LAK on r2SCAN geometries gives 4H-SiC (P63mc) with Cd on 1.56% of the C sites (7.6×10²⁰ cm⁻³) (periodic array of neutral dopants, site beside 4 Si (hexagonal), at the undoped r2SCAN lattice, site symmetry 3m, no spin-orbit coupling) (remark: not checked against measurements) a cell volume times rms matrix element of the dopant potential between valence states separated by 0.59 Å⁻¹ and lying 0.14 eV from the band edge of 94 eV Å³.
r²SCAN predicts that Si3Ge (P-4m2) with Tl on 4.17% of the Si sites (1.5×10²¹ cm⁻³) (ordered alloy, periodic array of neutral dopants, site beside 2 Si and 2 Ge, at the undoped r2SCAN lattice, site symmetry mm2, no spin-orbit coupling) (remark: not checked against measurements; another form is close in energy, and other methods may prefer it) has a cell volume times rms matrix element of the dopant potential between valence states separated by 0.81 Å⁻¹ and lying 0.34 eV from the band edge of 180 eV Å³.
TASK on r2SCAN+rVV10 geometries predicts that 2H-stacked MoTe2 (P63/mmc) in which vanadium substitutes for 3.12% of the molybdenum atoms (impurity density 4.1×10²⁰ cm⁻³) (non-SOC calculation, bulk layered phase, ordered array of charge-neutral dopants, undoped lattice constants from r2SCAN+rVV10) (remark: not checked against measurements) has a cell volume times rms matrix element of the dopant potential between valence states separated by 0.89 Å⁻¹ and lying 0.13 eV from the band edge of 68 eV Å³.
r2SCAN on r2SCAN+rVV10 geometries gives 2H-stacked MoS2 (P63/mmc) in which arsenic substitutes for 1.56% of the sulfur atoms (impurity density 5.8×10²⁰ cm⁻³) (non-SOC calculation, bulk layered phase, ordered array of charge-neutral dopants, undoped lattice constants from r2SCAN+rVV10) (remark: not checked against measurements) a cell volume times rms matrix element of the dopant potential between valence states separated by 0.57 Å⁻¹ and lying 0.48 eV from the band edge of 60 eV Å³.
LAK on r2SCAN geometries predicts that BAs (space group F-43m) doped with Ge to 1.1×10²¹ cm⁻³ (3.12% substitution of As) (regularly spaced neutral dopants, constrained to the pristine r2SCAN cell, no SO coupling) (remark: not checked against measurements) has a cell volume times rms matrix element of the dopant potential between valence states separated by 0.66 Å⁻¹ and lying 0.48 eV from the band edge of 59 eV Å³.
r²SCAN gives GaAlAs2 (P-4m2) with Be on 12.5% of the Ga sites (1.4×10²¹ cm⁻³) (ordered alloy, periodic array of neutral dopants, at the undoped r2SCAN lattice, no spin-orbit coupling) (remark: not checked against measurements) a cell volume times rms matrix element of the dopant potential between valence states separated by 0.78 Å⁻¹ and lying 0.23 eV from the band edge of 19 eV Å³.
r²SCAN predicts that P-4m2 InAlP2 doped with 1.4×10²¹ cm⁻³ Zn (12.5% of the Al sites) (neutral dopants arranged periodically in an ordered alloy, fixed undoped r2SCAN cell, without spin-orbit interaction) (remark: not checked against measurements) has a cell volume times rms matrix element of the dopant potential between valence states separated by 0.78 Å⁻¹ and lying 0.21 eV from the band edge of 55 eV Å³.
LAK on r2SCAN geometries gives heavily doped AlP (F-43m) with 1.56% substitution of Al by Be ([Be] = 3.8×10²⁰ cm⁻³) (regularly spaced neutral dopants, constrained to the pristine r2SCAN cell, no SO coupling) (remark: not checked against measurements) a cell volume times rms matrix element of the dopant potential between valence states separated by 0.50 Å⁻¹ and lying 0.12 eV from the band edge of 32 eV Å³.